crystal, space group, functional, incompressibility [GPa]
Mg₃Y₂Co₂, Cmmm, PBEsol, 51